DFT results

compound	symmetry	functional	Fe-57 chemical isomer shift [mm/s]
CrFeRb$_{4}$O$_{8}$	P2$_{1}$/m, #11	r²SCAN, calibrated	-1.02